Calculations on thermal ALD of RhAl on Al/Rh-terminated RhAl(110) from Rh(acac)3, then AlH3(N(CH3)3) (doses: 10 Pa for 2 s then 100 Pa for 10 s, with 5 s purges, acac: acetylacetonate) with a mean-field microkinetic model on rev-vdW-DF2 (worse than guessing on published processes) (remark: this model missed its lab check; the model has no sink for the precursor's carbon, so any that stays limits growth; the cycles deposit an excess of the co-reactant's metal, with solid Al2O3 favoured; the co-reactant alone keeps depositing its own metal) yield a net per-cycle Al growth at 100 °C of 24 atoms/nm², a net per-cycle Rh growth at 100 °C of 0.00 atoms/nm², a net per-cycle Al growth at 200 °C of 18000 atoms/nm², a net per-cycle Rh growth at 200 °C of 0.00 atoms/nm², a net per-cycle Al growth at 300 °C of 1.4e+06 atoms/nm² and a net per-cycle Rh growth at 300 °C of 0.00 atoms/nm².